- HfO2, tetragonal, S.G. P42/nmc, clamped to the polar phase's (111) plane at 0% biaxial strain, in its own lowest orientation: r2SCAN+rVV10 average QTAIM atomic charge of Hf 2.74 e, average QTAIM atomic charge of O -1.37 e
- orthorhombic Pca2₁ Hf0.5Zr0.5O2, (111) film at -1% biaxial strain, one quasi-random Hf16Zr16O64 cell: r2SCAN+rVV10 average QTAIM atomic charge of Hf 2.73 e, average QTAIM atomic charge of Zr 2.69 e, average QTAIM atomic charge of O -1.35 e